Crystal & Symmetry & Theory & Result \\
\hline
Y12Zn6Sn & Im-3 & DFT-r2SCAN & orbital-resolved DOS at E$_{F}$ for Y 4d (eV⁻¹ per Y atom) 0.77; orbital-resolved DOS at E$_{F}$ for Zn 3d (eV⁻¹ per Zn atom) 0.009; orbital-resolved DOS at E$_{F}$ for Sn 5s (eV⁻¹ per Sn atom) 0.005; orbital-resolved DOS at E$_{F}$ for Sn 5p (eV⁻¹ per Sn atom) 0.060 \\
La$_{3}$Cu$_{4}$Sn$_{2}$Ge$_{2}$ & #71 & DFT-r2SCAN & orbital-resolved DOS at E$_{F}$ for La 5d (eV⁻¹ per La atom) 0.40; orbital-resolved DOS at E$_{F}$ for La 4f (eV⁻¹ per La atom) 0.046; orbital-resolved DOS at E$_{F}$ for Cu 3d (eV⁻¹ per Cu atom) 0.088; orbital-resolved DOS at E$_{F}$ for Sn 5s (eV⁻¹ per Sn atom) 0.014; orbital-resolved DOS at E$_{F}$ for Sn 5p (eV⁻¹ per Sn atom) 0.32; orbital-resolved DOS at E$_{F}$ for Ge 4s (eV⁻¹ per Ge atom) 0.006 \\
Fe$_{5}$Al$_{4}$ & #139 & DFT-r2SCAN & orbital-resolved DOS at E$_{F}$ for Fe 3d (eV⁻¹ per Fe atom) 0.61; orbital-resolved DOS at E$_{F}$ for Al 3p (eV⁻¹ per Al atom) 0.21 \\
Sc$_{4}$GeSiC & #63 & DFT-r2SCAN & orbital-resolved DOS at E$_{F}$ for Sc 3d (eV⁻¹ per Sc atom) 0.11; orbital-resolved DOS at E$_{F}$ for Ge 4s (eV⁻¹ per Ge atom) 0.002; orbital-resolved DOS at E$_{F}$ for Ge 4p (eV⁻¹ per Ge atom) 0.040; orbital-resolved DOS at E$_{F}$ for Si 3p (eV⁻¹ per Si atom) 0.040; orbital-resolved DOS at E$_{F}$ for C 2p (eV⁻¹ per C atom) 0.015 \\
CrMn & Pm-3m & DFT-r2SCAN & orbital-resolved DOS at E$_{F}$ for Cr 3d (eV⁻¹ per Cr atom) 0.79; orbital-resolved DOS at E$_{F}$ for Mn 3d (eV⁻¹ per Mn atom) 0.26 \\
WMo$_{3}$B$_{4}$ & #44 & DFT-r2SCAN & orbital-resolved DOS at E$_{F}$ for W 5d (eV⁻¹ per W atom) 0.42; orbital-resolved DOS at E$_{F}$ for Mo 4d (eV⁻¹ per Mo atom) 0.55; orbital-resolved DOS at E$_{F}$ for B 2p (eV⁻¹ per B atom) 0.079 \\
Y$_{2}$AuB$_{2}$ & #65 & DFT-r2SCAN & orbital-resolved DOS at E$_{F}$ for Y 4d (eV⁻¹ per Y atom) 0.91; orbital-resolved DOS at E$_{F}$ for Au 5d (eV⁻¹ per Au atom) 0.080; orbital-resolved DOS at E$_{F}$ for B 2p (eV⁻¹ per B atom) 0.34 \\
Sc$_{5}$Pd$_{4}$Au & #123 & DFT-r2SCAN & orbital-resolved DOS at E$_{F}$ for Sc 3d (eV⁻¹ per Sc atom) 0.75; orbital-resolved DOS at E$_{F}$ for Pd 4d (eV⁻¹ per Pd atom) 0.21; orbital-resolved DOS at E$_{F}$ for Au 5d (eV⁻¹ per Au atom) 0.096 \\
Y3Ag2Si3 & Cmcm & DFT-r2SCAN & orbital-resolved DOS at E$_{F}$ for Y 4d (eV⁻¹ per Y atom) 0.40; orbital-resolved DOS at E$_{F}$ for Ag 4d (eV⁻¹ per Ag atom) 0.035; orbital-resolved DOS at E$_{F}$ for Si 3p (eV⁻¹ per Si atom) 0.12 \\
Sc$_{6}$GaAs$_{2}$ & #189 & DFT-r2SCAN & orbital-resolved DOS at E$_{F}$ for Sc 3d (eV⁻¹ per Sc atom) 0.64; orbital-resolved DOS at E$_{F}$ for Ga 4s (eV⁻¹ per Ga atom) 0.027; orbital-resolved DOS at E$_{F}$ for Ga 4p (eV⁻¹ per Ga atom) 0.11; orbital-resolved DOS at E$_{F}$ for As 4s (eV⁻¹ per As atom) 0.002; orbital-resolved DOS at E$_{F}$ for As 4p (eV⁻¹ per As atom) 0.048 \\
Pd$_{4}$Pt$_{3}$Ga & #12 & DFT-r2SCAN & orbital-resolved DOS at E$_{F}$ for Pd 4d (eV⁻¹ per Pd atom) 1.32; orbital-resolved DOS at E$_{F}$ for Pt 5d (eV⁻¹ per Pt atom) 1.05; orbital-resolved DOS at E$_{F}$ for Ga 4s (eV⁻¹ per Ga atom) 0.10; orbital-resolved DOS at E$_{F}$ for Ga 4p (eV⁻¹ per Ga atom) 0.12 \\
NiRuAl2 & P4/mmm & DFT-r2SCAN & orbital-resolved DOS at E$_{F}$ for Ni 3d (eV⁻¹ per Ni atom) 0.35; orbital-resolved DOS at E$_{F}$ for Ru 4d (eV⁻¹ per Ru atom) 0.51; orbital-resolved DOS at E$_{F}$ for Al 3p (eV⁻¹ per Al atom) 0.16 \\